Computed values

Formula & Symmetry & System & Theory & Remark & Result \\
\hline
monoclinic Ta$_{12}$Pt$_2$AgAl & P2/m & fixed Mo$_{12}$Pt$_2$AgAl cell & PBE & - & mean distance to the nearest neighbour 2.568 Å; mean distance from the Ta site to its 14 nearest neighbours 2.912 Å \\
GeSnS$_4$ & - & 2D form & r2SCAN & - & electron affinity 5.48 eV \\
NaH2Sb3O9 & P-1 & - & LAK & doubtful: it includes the strain energy of another functional's geometry & formation energy -1.47 eV/atom \\
Se & Pm-3m & - & PET-MAD-S 1.6 (machine-learned potential) & doubtful: it includes the strain energy of another functional's geometry & energy relative to the P3221 structure 240.7 meV/atom \\